Task: estimate the r²SCAN result for an extra S atom in amorphous WN (mean over cells) (remark: not checked against measurements; the glass itself settled at a site, which makes this unsure; a most stable site has a host atom moved to another place, and a lower one may have been missed; a learned potential made the glass).
Answer: zero-point correction to the solution energy at the most stable site (from triplet S2 gas) 0.04 eV